[r2SCAN+rVV10] amorphous hydrogenated silicon carbide (a-SiC:H) containing 42 at.% hydrogen (Si40C44H60 model), reaction Si-C + HCl → Si-Cl + H-C of one molecule with one Si-C bond, at one 1.88 Å bond picked for a low transition state, with the attacked Si bonded to 3 C and 1 Si, and the leaving C to 2 H and 2 Si at angles of 111°, 111° and 112° to the bond, in the product (remark: the glass is a bond-switching model): r(Si_attacked–C_leaving) = 3.47 Å, Si–Cl_mol distance at the attacked Si = 2.13 Å, d(Cl_molecule–H_transferred) = 2.88 Å, distance between the leaving C and the transferred H = 1.09 Å
[r2SCAN+rVV10] organosilicate glass (SiCOH) with CH2 as a quarter of its bridges (modelled as Si32C16O48H32), reaction Si-C + CH3OH → Si-OCH3 + H-C of one molecule with one Si-C bond, at one 1.86 Å bond picked for a low transition state, with the attacked Si bonded to 3 O and 1 C, and the leaving C to 2 H and 2 Si at angles of 108°, 111° and 114° to the bond, with the molecule beside it, before it reacts (remark: the glass is a bond-switching model): r(Si_attacked–C_leaving) = 1.85 Å, Si–O_mol distance at the attacked Si = 3.52 Å, d(O_molecule–H_transferred) = 0.97 Å, distance between the leaving C and the transferred H = 3.91 Å
[r2SCAN+rVV10] porous organosilicate glass (SiCOH) with a CH3:Si ratio of 2:3 (Si27C18O45H54 model), reaction Si-CH3 + CH3OH → Si-OCH3 + CH4 of one molecule with one Si-CH3 bond, pre-reactive complex, one typical scissile bond (1.84 Å), attack at Si bearing 3 O and 1 C, leaving-group C attached to 3 H and 1 Si at 111°, 111° and 111° to the scissile bond (remark: the glass is a bond-switching model): r(Si_attacked–C_leaving) = 1.84 Å, Si–O_mol distance at the attacked Si = 5.53 Å, d(O_molecule–H_transferred) = 0.97 Å, distance between the leaving C and the transferred H = 5.12 Å